DFT results

Compound  Symmetry  Method  Calculated energy gap [eV]
Tl2AgAl3Si3O12  Cc  DD-RSH-CAM with spin-orbit coupling  6.81
HfTaN  No. 156  r2SCAN  0.00